{"compound": "Y2Rh5Zn5", "space_group": "#47", "method": "DFT-r2SCAN", "interband contribution to ε_2 at 3 eV": 10, "interband contribution to ε_2 at 5 eV": 5.6}